Formula  Symmetry  Functional  Remark  Result
Dy3Os  Pnma, No. 62  r²SCAN  -  E_form of the lowest-energy stoichiometric antisite pair 4.08 eV
Cs2CdZnBi2  Ibam  r2SCAN+rVV10  -  theoretical bandgap energy 0.00 eV
Co3NiRh4Ga8  Pm-3m, No. 221  r²SCAN  -  elastic shear modulus 63 GPa; Young modulus 170 GPa
Ge(SeO3)(TeO3)  P213  r2SCAN+rVV10  -  mass per unit volume 5.11 g cm⁻³; energy above the convex hull of competing phases 4 meV per atom; atomization energy per atom 4.20 eV atom⁻¹
Cu2ScGaO4  P2/m  HSE06  -  theoretical bandgap energy 2.91 eV
magnesium scandium selenide  R3m, No. 160  r2SCAN+rVV10  -  heat of formation -1.76 eV atom⁻¹
Sr2AgAsI2  P6_3/mmc, No. 194  r2SCAN+rVV10  -  mass per unit volume 4.96 g cm⁻³; energy above the convex hull of competing phases 21 meV per atom; atomization energy per atom 3.57 eV atom⁻¹
Mn2TiTe4  Pnma, No. 62  r²SCAN  the magnetic order is undecided  maximum magnetic moment on an individual atom 4.27 Bohr magnetons; saturation magnetic polarisation Js 0.00 T; spin polarization ratio at the Fermi energy (absolute value) 0.00 %; energy of the lowest non-ferromagnetic order relative to the ferromagnetic state -15 meV per magnetic atom
Cs3BaSrBiO6  C2  HSE06  -  theoretical lowest direct bandgap 2.93 eV; theoretical SOC-corrected band gap 2.96 eV
CaO2  C2/c  r2SCAN+rVV10  -  elastic shear modulus 48 GPa; Young modulus 124 GPa
ordered Cd0.5Zn0.5GeP2  I-4, No. 82  HSE06  -  theoretical lowest direct bandgap 1.91 eV; theoretical SOC-corrected band gap 1.83 eV
SrAgTiTaO6  R3, No. 146  r²SCAN  -  ion-clamped dielectric constant (r²SCAN) 5.75
ZrGaAl2  P4/mmm  PBEsol  -  mass per unit volume 5.33 g cm⁻³; energy above the convex hull of competing phases 49 meV per atom; D(EF) 0.44 per eV per atom
RbCeSnSe4  P4/nbm  HSE06  -  theoretical bandgap energy 2.07 eV
ordered Hg0.5Cd0.5Te  R3m, No. 160  r²SCAN  -  ion-clamped dielectric constant (r²SCAN) 11.53
FeSi16H12  P-1, No. 2  r²SCAN  -  theoretical bandgap energy 1.78 eV